Tl3NbS2Se2 (No. 42), -3.6% biaxial strain in the (001) plane | HSE06@PBE | calculated Eg 1.99 eV
Au2ZnO4 (No. 141) | DFT-r2SCAN | calculated Eg 1.14 eV